Calculated properties

Compound, Space group, Case, Theory, Remark, Result
(3 1 0) Zr4YN4 surface, I4/m, "top layer Zr4YN4, then Zr4YN4", r²SCAN, -, WF 2.73 eV
(1 0 1) Ni3Ge surface, I4/mmm, "top layer Ni, then Ni and Ni", r²SCAN, -, WF 4.68 eV
(1 0 0) laurionite-type BaOHI surface, -, "top layer I, then O", r²SCAN+rVV10, -, position of filled surface states above the valence band edge 0.81 eV; average surface stress (f_xx + f_yy)/2 (positive in tension) 0.1 N/m
Ca6GaN5, P63/mcm, "(0001) surface, ending in half a plane of Ca over 2 N", r²SCAN, "The ionisation energy lies outside the usual range, so it may be wrong", WF 2.32 eV